Computed values

At the SevenNet-l3i5 (machine-learned potential) level, VRhPd6 (P4/mmm) shows a Voigt–Reuss–Hill shear modulus of 57.52 GPa, a Young's modulus E in the Hill approximation of 155.4 GPa, a c11 of 272.7 GPa, a c12 of 95.82 GPa, a c13 of 151.6 GPa and a c33 of 216.9 GPa. According to SevenNet-l3i5 (machine-learned potential), NiCu5Al4 (P3m1) has a Voigt–Reuss–Hill shear modulus of 37.95 GPa, a Young's modulus E in the Hill approximation of 103.9 GPa, a c11 of 197.9 GPa, a c12 of 132.8 GPa, a c13 of 93.33 GPa and a c33 of 173.1 GPa.